When Ta5V (Cmmm) is calculated with HSE06, the density of states within about 0.2 eV of the Fermi energy is 1.024 states/eV per atom.
We ran MS-PBEl on AuHgPd2Sc2 (Amm2) and found that its density of states within about 0.2 eV of the Fermi energy is 0.460 states/eV per atom.
We ran PBEsol+SOC on GeMn3 (Fm-3m) and found that its density of states within about 0.2 eV of the Fermi energy is 0.975 states/eV per atom, its maximum local spin moment is 2.814 μB and its largest single-atom μ_orb (magnitude) is 0.017 μB. As measured, GeMn3 (D0_19, P63/mmc) has an ordered moment of 2.4 μB (for Mn, 77 K, composition Mn3.4Ge).
We ran r2SCAN on ScTa3Zr2 (P-62m) and found that its density of states within about 0.2 eV of the Fermi energy is 1.220 states/eV per atom, its Drude plasma energy ħω_p averaged over directions is 3.598 eV, its ωp (basal plane) is 3.343 eV, its intraband plasma energy for polarisation parallel to the c axis is 4.059 eV, its direction-averaged ρλ is 11.46 10⁻¹⁶ Ω m² and its basal-plane resistivity scaling figure of merit (ρ0λ) is 13.80 10⁻¹⁶ Ω m².
We ran r²SCAN+SOC on Nb2TaW3 (Amm2) and found that its density of states within about 0.2 eV of the Fermi energy is 0.657 states/eV per atom.
We ran HSE06 on CN2Ti2V (Cm) and found that its density of states within about 0.2 eV of the Fermi energy is 0.358 states/eV per atom, its spin polarisation in the vicinity of the Fermi level is 38.51 % and its maximum local spin moment is 0.825 μB.
When ReW2 (Cmmm) is calculated with vdW-DF-cx, the density of states within about 0.2 eV of the Fermi energy is 0.731 states/eV per atom.
We ran HISS on SeSnTe (P-3m1) (biaxially strained by -3% in the (0001) plane) and found that its density of states within about 0.2 eV of the Fermi energy is 0.237 states/eV per atom.
When AsBInP (Pmm2) is calculated with WC, the density of states within about 0.2 eV of the Fermi energy is 0.206 states/eV per atom.
We ran r²SCAN-L on Ba2CaNbO6 (C2/m) and found that its density of states within about 0.2 eV of the Fermi energy is 0.958 states/eV per atom.
We ran SCAN on AlGa2Ni3 (P4/mmm) and found that its density of states within about 0.2 eV of the Fermi energy is 0.412 states/eV per atom.
We ran PBEsol on AgMgSn2Sr (I-4m2) and found that its density of states within about 0.2 eV of the Fermi energy is 0.222 states/eV per atom, its G_Hill is 25.00 GPa, its modulus of elasticity (Hill average) is 64.30 GPa, its C11 is 81.55 GPa, its C12 is 29.26 GPa and its C13 is 33.72 GPa.
When TaIrCu4 (F-43m) is calculated with HSE06, the density of states within about 0.2 eV of the Fermi energy is 0.076 states/eV per atom.
We ran PBEsol on B6YZr2 (P6/mmm) and found that its density of states within about 0.2 eV of the Fermi energy is 0.171 states/eV per atom, its G_Hill is 216.9 GPa, its modulus of elasticity (Hill average) is 491.1 GPa, its C11 is 521.1 GPa, its C12 is 46.34 GPa and its C13 is 114.5 GPa.
When N2VZr3 (Amm2) is calculated with PBEsol, the density of states within about 0.2 eV of the Fermi energy is 0.547 states/eV per atom, the Drude plasma energy ħω_p averaged over directions is 3.116 eV and the direction-averaged ρλ is 17.35 10⁻¹⁶ Ω m².
We ran r²SCAN+D4 on AlBNP (Pmm2) and found that its density of states within about 0.2 eV of the Fermi energy is 0.147 states/eV per atom.
When C2NbTi (Pmmn) is calculated with HSE06, the density of states within about 0.2 eV of the Fermi energy is 0.248 states/eV per atom, the G_Hill is 221.7 GPa, the modulus of elasticity (Hill average) is 535.6 GPa, the νH is 0.208, the longitudinal sound velocity vl (polycrystalline) is 9.613 km s⁻¹ and the polycrystalline transverse sound velocity is 5.837 km s⁻¹.
We ran r2SCAN on Co2RuW (P4/mmm) and found that its density of states within about 0.2 eV of the Fermi energy is 0.637 states/eV per atom, its Fermi velocity averaged over the Fermi surface is 3.567 10⁵ m/s, its G_Hill is 176.8 GPa, its modulus of elasticity (Hill average) is 446.1 GPa, its C11 is 479.1 GPa and its C12 is 273.4 GPa.
When PdRh2Zn3 (P4/mmm) (at 8 GPa) is calculated with PBEsol, the density of states within about 0.2 eV of the Fermi energy is 0.391 states/eV per atom.
When HfIr2Sc2 (P-3m1) (under uniaxial strain of +2.25% in the [11-20] direction, other dimensions fixed) is calculated with r2SCAN, the density of states within about 0.2 eV of the Fermi energy is 0.577 states/eV per atom, the E_strain is 6.986 meV per atom and the uniaxial tensile stress (negative in compression) is 4.861 GPa.
We ran r2SCAN on CN3TaTi3 (P3m1) (fixed TaW3CN3 cell) and found that its density of states within about 0.2 eV of the Fermi energy is 0.483 states/eV per atom, its spin polarisation in the vicinity of the Fermi level is 39.79 % and its maximum local spin moment is 0.315 μB.
When OPRuY (P4/nmm) is calculated with PBEsol, the density of states within about 0.2 eV of the Fermi energy is 0.324 states/eV per atom, the G_Hill is 53.17 GPa, the modulus of elasticity (Hill average) is 139.5 GPa, the C11 is 233.8 GPa, the C12 is 119.8 GPa and the C13 is 82.67 GPa.
We ran r2SCAN on RhSn2 (I4/mcm) (+3% (110) biaxial strain, out-of-plane dimension fixed) and found that its density of states within about 0.2 eV of the Fermi energy is 0.419 states/eV per atom, its E_strain is 27.52 meV per atom and its average in-plane normal stress (+ tensile, − compressive) is 6.856 GPa.
We ran LDA on HgZn8 (I4/mmm) and found that its density of states within about 0.2 eV of the Fermi energy is 0.319 states/eV per atom.
When ordered Hf0.5Ti0.5NiGe2 (P4mm) is calculated with PBEsol, the density of states within about 0.2 eV of the Fermi energy is 0.691 states/eV per atom.
We ran LDA on BiNaTe2Zr2 (R-3m) (at 4.5 GPa) and found that its density of states within about 0.2 eV of the Fermi energy is 0.425 states/eV per atom.
When AlPt2 (Fm-3m) (fixed Au2Al cell) is calculated with BLYP, the density of states within about 0.2 eV of the Fermi energy is 0.270 states/eV per atom and the Fermi velocity averaged over the Fermi surface is 10.71 10⁵ m/s.
When Al2TaW (Cmmm) is calculated with PBEsol, the density of states within about 0.2 eV of the Fermi energy is 0.593 states/eV per atom, the Fermi velocity averaged over the Fermi surface is 5.506 10⁵ m/s, the Drude plasma energy ħω_p averaged over directions is 6.373 eV and the direction-averaged ρλ is 8.470 10⁻¹⁶ Ω m².
When AgCo2Zr2 (Immm) (fixed Zr2Co2Cu cell) is calculated with HSE06, the density of states within about 0.2 eV of the Fermi energy is 0.490 states/eV per atom.
We ran r2SCAN on HfV5 (P-3m1) (fixed NbV5 cell) and found that its density of states within about 0.2 eV of the Fermi energy is 1.527 states/eV per atom, its Drude plasma energy ħω_p averaged over directions is 4.681 eV, its ωp (basal plane) is 4.479 eV, its intraband plasma energy for polarisation parallel to the c axis is 5.061 eV, its direction-averaged ρλ is 7.172 10⁻¹⁶ Ω m² and its basal-plane resistivity scaling figure of merit (ρ0λ) is 7.335 10⁻¹⁶ Ω m².
When C4Hf2VW (Pmmm) is calculated with r2SCAN, the density of states within about 0.2 eV of the Fermi energy is 0.410 states/eV per atom.
When Ti2Ru (I4/mmm) is calculated with PBEsol, the density of states within about 0.2 eV of the Fermi energy is 0.989 states/eV per atom, the Fermi velocity averaged over the Fermi surface is 3.116 10⁵ m/s, the Drude plasma energy ħω_p averaged over directions is 4.649 eV, the ωp (basal plane) is 5.223 eV, the intraband plasma energy for polarisation parallel to the c axis is 3.206 eV and the direction-averaged ρλ is 8.613 10⁻¹⁶ Ω m².